Relaxed structures from a DFT study of Cd on Ge's site in GeSi3 (P-4m2)

They can include metastable forms and reference structures, such as a clean host or a free molecule. Learned potentials proposed many of the starting structures, and made any amorphous part.

A periodic cell (CdGe11Si36), relaxed in HSE06:
48
Lattice="-3.8855 -7.7711 -5.4926 3.8855 -7.7711 5.4926 -7.7711 3.8855 5.4926" pbc="T T T"
Si -1.903 -9.726 -2.687
Si -5.866 -5.817 -2.69
Si -1.957 -11.71 -1.399
Si -5.837 -7.767 -1.355
Si -1.926 -7.763 -1.378
Si -5.801 -3.858 -1.36
Si -1.934 -3.835 -1.38
Ge -7.78 -7.772 0.032
Ge -3.87 -7.754 0.001
Ge -7.739 -3.876 -0.003
Ge -3.862 -3.875 0.022
Si -0.01 -9.767 1.387
Si -3.873 -9.705 1.374
Si -7.771 -5.818 1.407
Si -3.893 -5.825 1.411
Si -0.02 -5.784 1.385
Si -7.767 -1.932 1.399
Si -3.888 -1.924 1.405
Si 0 -13.569 1.597
Si 0.005 -1.966 1.588
Si -5.794 -9.723 2.707
Si -1.946 -9.723 2.737
Si -1.952 -5.821 2.747
Si 1.903 -5.835 2.705
Si -5.839 -5.832 2.759
Si -9.666 -1.917 2.798
Si -5.832 -1.928 2.752
Si -1.977 -1.944 2.801
Si -5.719 -11.655 4.025
Si 1.841 -7.784 4.01
Si -5.835 -7.801 4.079
Si -1.976 -7.777 4.085
Si -5.826 -3.881 4.092
Si -1.96 -3.907 4.123
Si -5.809 0.027 4.087
Ge -0.031 -7.788 5.444
Ge -7.781 -7.875 5.469
Ge -3.907 -7.77 5.485
Ge -7.762 -3.885 5.494
Ge -3.898 -3.896 5.509
Ge -0.002 -3.893 5.493
Ge -7.757 0.1 5.474
Si 0.016 -5.859 6.861
Si -3.879 -5.843 6.902
Si -3.89 -1.956 6.906
Si -5.851 -5.84 8.191
Si -1.898 -5.823 8.202
Cd -3.886 -3.88 10.9

A periodic cell (CdGe11Si36, charge -1, net moment 1 μB), relaxed in HSE06:
48
Lattice="-3.8855 -7.7711 -5.4926 3.8855 -7.7711 5.4926 -7.7711 3.8855 5.4926" pbc="T T T"
Si -1.922 -9.739 -2.707
Si -5.845 -5.808 -2.711
Si -1.913 -5.79 -2.705
Si -1.946 -11.701 -1.407
Si -5.831 -7.769 -1.39
Si -1.924 -7.764 -1.408
Si -5.81 -3.866 -1.374
Si -1.921 -3.842 -1.389
Ge -0.015 -11.719 -0.006
Ge -7.772 -7.773 0.012
Ge -3.867 -7.755 -0.016
Ge -7.749 -3.871 -0.01
Ge -3.862 -3.875 0.008
Si -0.012 -9.75 1.366
Si -3.873 -9.701 1.362
Si -7.777 -5.819 1.394
Si -3.888 -5.826 1.397
Si -0.017 -5.802 1.368
Si -7.776 -1.935 1.396
Si -3.88 -1.928 1.393
Si 0.009 -13.557 1.536
Si 0.004 -1.985 1.531
Si -5.793 -9.72 2.707
Si -1.945 -9.72 2.733
Si 1.911 -9.721 2.702
Si -5.838 -5.833 2.746
Si -1.949 -5.828 2.742
Si 1.902 -5.84 2.707
Si -5.828 -1.929 2.741
Si -1.96 -1.96 2.785
Si -5.734 -11.653 4.016
Si 1.864 -7.785 4.004
Si -5.845 -7.793 4.075
Si -1.974 -7.779 4.081
Si -5.829 -3.882 4.08
Si -1.967 -3.905 4.111
Si -5.815 0.023 4.079
Ge -0.019 -7.787 5.437
Ge -3.91 -7.77 5.483
Ge -7.769 -3.886 5.489
Ge -3.902 -3.898 5.508
Ge -0.003 -3.895 5.486
Ge -7.757 0.057 5.491
Si 0.021 -5.86 6.856
Si -3.887 -5.843 6.898
Si -3.89 -1.949 6.898
Si -1.899 -5.821 8.2
Cd -3.883 -3.885 10.933

A periodic cell (CdGe11Si36, charge -2), relaxed in HSE06:
48
Lattice="-3.8855 -7.7711 -5.4926 3.8855 -7.7711 5.4926 -7.7711 3.8855 5.4926" pbc="T T T"
Si -1.952 -9.754 -2.721
Si -5.815 -5.795 -2.729
Si -1.944 -5.771 -2.713
Si -1.931 -11.691 -1.398
Si -5.821 -7.771 -1.421
Si -1.928 -7.762 -1.436
Si -5.82 -3.872 -1.373
Si -1.903 -3.85 -1.381
Ge -0.02 -11.67 0.03
Ge -7.761 -7.773 -0.001
Ge -3.864 -7.757 -0.027
Ge -0.01 -7.77 -0.009
Cd -11.65 -3.885 0.002
Ge -7.762 -3.867 -0.005
Ge -3.859 -3.875 0.003
Ge 0.015 -3.876 0.034
Si -3.877 -9.696 1.365
Si -0.013 -9.722 1.359
Si -7.788 -5.821 1.395
Si -3.887 -5.827 1.393
Si -0.011 -5.828 1.364
Si -7.791 -1.934 1.406
Si -3.871 -1.931 1.394
Si 0.016 -13.542 1.47
Si 0.006 -2.001 1.467
Si -5.797 -9.718 2.718
Si -1.945 -9.716 2.737
Si 1.903 -9.717 2.717
Si -5.84 -5.834 2.743
Si -1.946 -5.836 2.745
Si 1.903 -5.846 2.722
Si -5.826 -1.927 2.738
Si -1.933 -1.979 2.768
Si -5.757 -11.65 4.024
Si 1.9 -7.789 4.013
Si -5.86 -7.785 4.087
Si -1.972 -7.781 4.09
Si -5.832 -3.882 4.08
Si -1.971 -3.904 4.109
Si -5.826 0.017 4.087
Ge 0 -7.785 5.437
Ge -3.914 -7.768 5.49
Ge -3.904 -3.903 5.514
Ge -0.002 -3.897 5.489
Si 0.027 -5.861 6.864
Si -3.892 -5.843 6.909
Si -3.892 -1.944 6.898
Si -1.898 -5.818 8.212

A periodic cell (CdGe11Si36, charge +2), relaxed in HSE06:
48
Lattice="-3.8855 -7.7711 -5.4926 3.8855 -7.7711 5.4926 -7.7711 3.8855 5.4926" pbc="T T T"
Cd -3.872 -7.76 -5.437
Si -1.893 -9.726 -2.651
Si -5.878 -5.814 -2.67
Si -1.889 -5.789 -2.651
Si -5.828 -7.77 -1.357
Si -1.925 -7.757 -1.353
Si -5.904 -3.86 -1.353
Si -1.93 -11.69 -1.348
Si -1.976 -3.845 -1.324
Ge -3.888 -11.657 0.011
Ge -3.875 -7.745 0.01
Ge -7.906 -3.872 0.047
Ge -3.94 -3.879 0.042
Si -3.861 -9.701 1.378
Si 0 -9.749 1.408
Si -7.797 -5.839 1.412
Si -3.897 -5.827 1.424
Si -0.014 -5.791 1.405
Si -7.793 -1.911 1.409
Si -3.882 -1.941 1.424
Si 0.009 -2.041 1.646
Si 0.009 -13.493 1.651
Si -5.834 -9.664 2.656
Si -1.941 -9.733 2.744
Si -5.848 -5.826 2.744
Si -1.941 -5.817 2.749
Si -5.843 -1.935 2.738
Si -1.986 -1.96 2.824
Si -5.772 -11.662 3.856
Si 1.901 -7.781 3.858
Si -5.809 -7.78 4.074
Si -1.887 -7.78 4.063
Si -5.836 -3.883 4.076
Si -1.953 -3.918 4.137
Si -5.835 0.006 4.084
Ge -3.841 -7.795 5.441
Ge -7.739 -7.862 5.487
Ge 0.109 -7.798 5.475
Ge -7.749 -3.881 5.502
Ge -3.913 -3.9 5.484
Ge -3.902 0.015 5.484
Ge -7.766 0.095 5.486
Si -3.882 -5.863 6.833
Si -3.894 -1.94 6.84
Si 0.041 -5.841 6.863
Si -1.936 -5.891 8.147
Si -5.805 -5.91 8.171
Si -5.819 -1.876 8.173

A periodic cell (CdGe11Si36, charge +1, net moment 1 μB), relaxed in HSE06:
48
Lattice="-3.8855 -7.7711 -5.4926 3.8855 -7.7711 5.4926 -7.7711 3.8855 5.4926" pbc="T T T"
Si -1.897 -9.728 -2.665
Si -5.865 -5.815 -2.68
Si -1.887 -5.796 -2.668
Si -1.945 -11.705 -1.376
Si -5.836 -7.768 -1.356
Si -1.926 -7.762 -1.362
Si -5.852 -3.857 -1.356
Si -1.96 -3.835 -1.356
Ge -3.876 -7.75 0.007
Ge -7.815 -3.878 0.027
Ge -3.901 -3.878 0.034
Si -0.01 -9.758 1.394
Si -3.869 -9.705 1.376
Si -7.785 -5.832 1.414
Si -3.895 -5.827 1.42
Si -0.019 -5.789 1.396
Si -7.778 -1.921 1.405
Si -3.884 -1.931 1.415
Si 0.013 -13.524 1.625
Si 0.01 -2.01 1.618
Si -5.818 -9.69 2.68
Si -1.945 -9.726 2.74
Si -1.948 -5.82 2.748
Si -5.836 -1.933 2.746
Si -5.844 -5.829 2.752
Si -1.98 -1.952 2.812
Si -5.738 -11.66 3.939
Si 1.876 -7.78 3.933
Si -5.822 -7.79 4.076
Si -1.927 -7.779 4.076
Si -5.828 -3.884 4.085
Si -1.952 -3.913 4.128
Si -5.827 0.016 4.084
Ge -7.761 -7.864 5.474
Ge -3.873 -7.783 5.462
Ge 0.038 -7.789 5.463
Cd 3.881 -7.764 5.484
Ge -7.754 -3.882 5.497
Ge -3.9 -3.895 5.495
Ge 0 -3.89 5.499
Ge -3.902 0.009 5.502
Ge -7.766 0.092 5.478
Si -3.884 -5.852 6.864
Si 0.031 -5.846 6.868
Si -3.893 -1.944 6.871
Si -5.834 -5.873 8.175
Si -1.922 -5.86 8.171
Si -5.845 -1.913 8.18

A periodic cell (CdGe11Si36, charge +2, net moment 2 μB), relaxed in DD-RSH-CAM:
48
Lattice="-3.8855 -7.7711 -5.4926 3.8855 -7.7711 5.4926 -7.7711 3.8855 5.4926" pbc="T T T"
Si -5.871 -5.825 -2.711
Si -1.962 -11.685 -1.388
Si -5.822 -7.774 -1.386
Si -1.941 -7.77 -1.394
Si -5.825 -3.862 -1.381
Si -1.958 -3.859 -1.391
Ge -3.877 -7.755 -0.004
Ge -7.761 -3.885 0.034
Ge -3.884 -3.889 0.01
Si -3.873 -9.7 1.388
Si -0.011 -9.725 1.409
Si -7.768 -5.845 1.409
Si -3.889 -5.83 1.409
Si -0.014 -5.815 1.403
Si -7.763 -1.919 1.404
Si -3.891 -1.949 1.404
Si -0.004 -13.442 1.58
Si -0.004 -2.107 1.576
Si -5.824 -9.682 2.702
Si -1.946 -9.721 2.741
Si -5.83 -5.828 2.739
Si -1.947 -5.821 2.736
Si -5.828 -1.946 2.736
Si -9.68 -5.837 2.779
Si -9.671 -1.935 2.773
Si -1.984 -1.95 2.779
Si 1.793 -7.774 3.945
Si -5.671 -11.653 3.956
Si -5.814 -7.77 4.07
Si -1.952 -7.771 4.068
Si -5.825 -3.888 4.071
Si -1.954 -3.911 4.105
Si -5.802 -0.004 4.067
Ge -7.767 -7.799 5.444
Ge -7.758 0.029 5.43
Ge -3.883 -7.775 5.473
Ge -0.015 -7.785 5.489
Ge -7.758 -3.883 5.47
Ge -3.898 -3.889 5.484
Ge -0.014 -3.876 5.494
Ge -3.884 -0.001 5.491
Cd -7.767 3.882 5.49
Si -3.878 -5.835 6.871
Si 0.008 -5.827 6.876
Si -3.884 -1.952 6.877
Si -5.818 -5.872 8.183
Si -1.939 -5.856 8.195
Si -5.831 -1.903 8.186

A periodic cell (CdGe11Si36), relaxed in DD-RSH-CAM:
48
Lattice="-3.8855 -7.7711 -5.4926 3.8855 -7.7711 5.4926 -7.7711 3.8855 5.4926" pbc="T T T"
Si -1.903 -9.728 -2.685
Si -5.868 -5.814 -2.688
Si -1.958 -11.712 -1.404
Si -5.838 -7.767 -1.361
Si -1.923 -7.762 -1.386
Si -5.801 -3.856 -1.362
Si -1.932 -3.832 -1.384
Ge -7.779 -7.773 0.033
Ge -3.868 -7.752 -0.002
Ge -7.74 -3.876 -0.001
Ge -3.86 -3.875 0.023
Si -0.012 -9.767 1.388
Si -3.872 -9.702 1.377
Si -7.773 -5.818 1.413
Si -3.894 -5.825 1.417
Si -0.022 -5.784 1.387
Si -7.768 -1.93 1.405
Si -3.888 -1.924 1.411
Si -0.001 -13.559 1.607
Si 0.004 -1.976 1.597
Si -5.793 -9.722 2.705
Si -1.945 -9.723 2.736
Si -1.952 -5.822 2.746
Si 1.9 -5.836 2.703
Si -5.84 -5.832 2.759
Si -9.665 -1.913 2.8
Si -5.832 -1.928 2.751
Si -1.977 -1.947 2.804
Si -5.716 -11.655 4.017
Si 1.84 -7.786 4.001
Si -5.838 -7.8 4.073
Si -1.976 -7.777 4.08
Si -5.825 -3.881 4.086
Si -1.961 -3.909 4.12
Si -5.807 0.027 4.081
Ge -0.03 -7.79 5.441
Ge -7.783 -7.874 5.469
Ge -3.909 -7.771 5.483
Ge -7.761 -3.885 5.494
Ge -3.899 -3.897 5.511
Ge -0.002 -3.893 5.493
Ge -7.755 0.098 5.473
Si 0.018 -5.86 6.865
Si -3.878 -5.845 6.907
Si -3.891 -1.956 6.913
Si -5.853 -5.842 8.187
Si -1.896 -5.823 8.2
Cd -3.886 -3.88 10.908

A periodic cell (CdGe11Si36, charge -1, net moment 1 μB), relaxed in DD-RSH-CAM:
48
Lattice="-3.8855 -7.7711 -5.4926 3.8855 -7.7711 5.4926 -7.7711 3.8855 5.4926" pbc="T T T"
Si -1.922 -9.74 -2.704
Si -5.847 -5.806 -2.709
Si -1.913 -5.786 -2.702
Si -1.947 -11.703 -1.411
Si -5.83 -7.769 -1.396
Si -1.922 -7.763 -1.416
Si -5.81 -3.864 -1.376
Si -1.919 -3.839 -1.391
Ge -0.017 -11.719 -0.006
Ge -7.771 -7.774 0.013
Ge -3.864 -7.753 -0.019
Ge -7.749 -3.87 -0.008
Ge -3.86 -3.875 0.009
Si -0.014 -9.75 1.368
Si -3.872 -9.699 1.366
Si -7.779 -5.819 1.4
Si -3.889 -5.826 1.402
Si -0.019 -5.803 1.37
Si -7.777 -1.933 1.402
Si -3.88 -1.927 1.398
Si 0.009 -13.549 1.547
Si 0.004 -1.993 1.541
Si -5.792 -9.718 2.705
Si -1.945 -9.72 2.733
Si 1.909 -9.723 2.698
Si -5.839 -5.833 2.746
Si -1.949 -5.829 2.742
Si 1.9 -5.84 2.705
Si -5.828 -1.928 2.74
Si -1.962 -1.962 2.787
Si -5.729 -11.652 4.006
Si 1.863 -7.787 3.993
Si -5.848 -7.793 4.07
Si -1.975 -7.779 4.076
Si -5.828 -3.882 4.074
Si -1.968 -3.907 4.108
Si -5.814 0.023 4.073
Ge -0.017 -7.789 5.435
Ge -3.912 -7.771 5.482
Ge -7.768 -3.886 5.487
Ge -3.903 -3.899 5.511
Ge -0.003 -3.895 5.486
Ge -7.754 0.056 5.492
Si 0.022 -5.861 6.859
Si -3.887 -5.845 6.904
Si -3.891 -1.949 6.904
Si -1.897 -5.822 8.198
Cd -3.883 -3.885 10.937

A periodic cell (CdGe11Si36, charge -2), relaxed in DD-RSH-CAM:
48
Lattice="-3.8855 -7.7711 -5.4926 3.8855 -7.7711 5.4926 -7.7711 3.8855 5.4926" pbc="T T T"
Si -1.95 -9.755 -2.718
Si -5.818 -5.794 -2.726
Si -1.943 -5.768 -2.709
Si -1.932 -11.693 -1.403
Si -5.821 -7.771 -1.426
Si -1.926 -7.761 -1.443
Si -5.82 -3.872 -1.376
Si -1.901 -3.847 -1.382
Ge -0.022 -11.672 0.031
Ge -7.76 -7.773 -0.002
Ge -3.861 -7.755 -0.029
Ge -0.009 -7.77 -0.011
Cd -11.648 -3.885 0.001
Ge -7.762 -3.866 -0.003
Ge -3.858 -3.874 0.004
Ge 0.018 -3.875 0.037
Si -3.875 -9.694 1.368
Si -0.016 -9.722 1.361
Si -7.789 -5.821 1.4
Si -3.887 -5.827 1.398
Si -0.013 -5.828 1.367
Si -7.792 -1.932 1.412
Si -3.871 -1.93 1.399
Si 0.017 -13.537 1.483
Si 0.006 -2.005 1.479
Si -5.795 -9.715 2.716
Si -1.945 -9.717 2.738
Si 1.9 -9.721 2.713
Si -5.84 -5.834 2.743
Si -1.946 -5.837 2.745
Si 1.901 -5.846 2.72
Si -5.826 -1.927 2.737
Si -1.935 -1.98 2.771
Si -5.749 -11.65 4.012
Si 1.897 -7.791 4
Si -5.862 -7.784 4.082
Si -1.973 -7.782 4.085
Si -5.83 -3.881 4.074
Si -1.974 -3.906 4.107
Si -5.825 0.017 4.081
Ge 0.002 -7.787 5.434
Ge -3.916 -7.769 5.489
Ge -3.906 -3.904 5.517
Ge -0.003 -3.896 5.489
Si 0.028 -5.862 6.866
Si -3.893 -5.845 6.915
Si -3.892 -1.943 6.904
Si -1.897 -5.82 8.21

A periodic cell (CdGe11Si36, charge +2), relaxed in DD-RSH-CAM:
48
Lattice="-3.8855 -7.7711 -5.4926 3.8855 -7.7711 5.4926 -7.7711 3.8855 5.4926" pbc="T T T"
Cd -3.873 -7.76 -5.438
Si -5.879 -5.812 -2.669
Si -1.89 -5.787 -2.65
Si -1.893 -9.726 -2.649
Si -1.928 -11.69 -1.35
Si -5.828 -7.77 -1.363
Si -1.921 -7.756 -1.359
Si -5.906 -3.859 -1.356
Si -1.976 -3.845 -1.326
Ge -3.888 -11.658 0.012
Ge -3.873 -7.743 0.008
Ge -7.906 -3.872 0.048
Ge -3.94 -3.878 0.042
Si -3.86 -9.699 1.381
Si 0 -9.748 1.413
Si -7.797 -5.838 1.419
Si -3.897 -5.826 1.43
Si -0.014 -5.79 1.41
Si -7.794 -1.91 1.415
Si -3.882 -1.94 1.429
Si 0.007 -13.488 1.658
Si 0.009 -2.046 1.652
Si -5.833 -9.664 2.654
Si -1.941 -9.734 2.743
Si -5.848 -5.826 2.744
Si -1.941 -5.817 2.749
Si -5.844 -1.935 2.737
Si -1.986 -1.962 2.824
Si 1.895 -7.781 3.848
Si -5.766 -11.662 3.85
Si -5.81 -7.78 4.068
Si -1.888 -7.781 4.056
Si -5.836 -3.882 4.071
Si -1.954 -3.919 4.134
Si -5.836 0.006 4.078
Ge -3.842 -7.797 5.438
Ge -7.736 -7.862 5.49
Ge 0.108 -7.801 5.471
Ge -7.746 -3.88 5.504
Ge -3.914 -3.901 5.486
Ge -3.903 0.016 5.483
Ge -7.765 0.094 5.487
Si -3.882 -5.866 6.839
Si -3.894 -1.939 6.846
Si 0.042 -5.844 6.867
Si -1.934 -5.891 8.146
Si -5.805 -5.913 8.17
Si -5.82 -1.874 8.173

A periodic cell (CdGe11Si36, charge +1, net moment 3 μB), relaxed in DD-RSH-CAM:
48
Lattice="-3.8855 -7.7711 -5.4926 3.8855 -7.7711 5.4926 -7.7711 3.8855 5.4926" pbc="T T T"
Cd -3.882 -7.773 -5.463
Si -1.924 -9.729 -2.707
Si -5.852 -5.817 -2.706
Si -1.916 -5.809 -2.706
Si -1.949 -11.677 -1.379
Si -5.819 -7.773 -1.395
Si -1.938 -7.768 -1.401
Si -5.832 -3.869 -1.377
Si -1.945 -3.864 -1.377
Ge -7.765 -7.769 0.006
Ge -3.873 -7.756 0.001
Ge -7.767 -3.879 0.048
Ge -3.883 -3.886 0.02
Si -3.873 -9.7 1.392
Si -0.014 -9.711 1.403
Si -7.773 -5.842 1.42
Si -3.885 -5.829 1.415
Si -0.011 -5.83 1.401
Si -7.774 -1.922 1.419
Si -3.885 -1.947 1.413
Si 0.004 -13.45 1.545
Si 0 -2.101 1.541
Si -5.822 -9.682 2.718
Si -5.828 -1.941 2.749
Si -1.946 -9.719 2.754
Si -5.829 -5.829 2.753
Si -1.942 -5.824 2.752
Si -1.968 -1.958 2.783
Si -5.676 -11.651 3.964
Si 1.803 -7.776 3.954
Si -5.825 -7.769 4.087
Si -1.951 -7.773 4.078
Si -5.828 -3.886 4.08
Si -1.963 -3.903 4.11
Si -5.811 -0.002 4.083
Ge -7.771 -7.769 5.483
Ge -3.885 -7.775 5.49
Ge -0.009 -7.781 5.503
Ge -7.765 -3.883 5.486
Ge -3.903 -3.895 5.505
Ge -0.014 -3.879 5.502
Ge -7.759 -0.003 5.472
Si -3.887 -5.838 6.891
Si 0.015 -5.827 6.887
Si -3.886 -1.946 6.888
Si -5.832 -5.869 8.206
Si -1.936 -5.853 8.213
Si -5.835 -1.907 8.208

A periodic cell (CdGe11Si36, charge +1, net moment 1 μB), relaxed in DD-RSH-CAM:
48
Lattice="-3.8855 -7.7711 -5.4926 3.8855 -7.7711 5.4926 -7.7711 3.8855 5.4926" pbc="T T T"
Si -1.899 -9.731 -2.661
Si -5.864 -5.814 -2.681
Si -1.886 -5.791 -2.662
Si -1.943 -11.704 -1.375
Si -5.832 -7.769 -1.362
Si -1.923 -7.761 -1.369
Si -5.86 -3.86 -1.353
Si -1.959 -3.834 -1.352
Ge -7.783 -7.762 0.011
Ge -3.872 -7.752 0.003
Ge -7.822 -3.874 0.033
Ge -3.904 -3.88 0.037
Si -0.011 -9.761 1.392
Si -3.871 -9.705 1.381
Si -7.789 -5.832 1.42
Si -3.894 -5.83 1.426
Si -0.017 -5.786 1.393
Si -7.782 -1.916 1.411
Si -3.879 -1.929 1.416
Si 0.016 -13.519 1.637
Si 0.015 -2.017 1.625
Si -5.819 -9.694 2.682
Si -1.945 -9.734 2.738
Si -1.944 -5.817 2.746
Si -5.835 -1.926 2.741
Si -5.845 -5.829 2.752
Si -1.976 -1.952 2.81
Si -5.734 -11.662 3.934
Si 1.872 -7.783 3.92
Si -5.82 -7.791 4.072
Si -1.922 -7.781 4.064
Si -5.823 -3.878 4.077
Si -1.962 -3.911 4.126
Si -5.821 0.02 4.08
Ge -7.759 -7.874 5.476
Ge -3.867 -7.783 5.457
Ge 0.041 -7.787 5.456
Cd 3.874 -7.766 5.476
Ge -7.75 -3.882 5.492
Ge -3.904 -3.896 5.506
Ge -0.005 -3.889 5.496
Ge -7.762 0.099 5.477
Si -3.889 -5.858 6.874
Si 0.035 -5.846 6.868
Si -3.9 -1.942 6.883
Si -5.842 -5.878 8.175
Si -1.919 -5.858 8.167
Si -5.854 -1.912 8.184
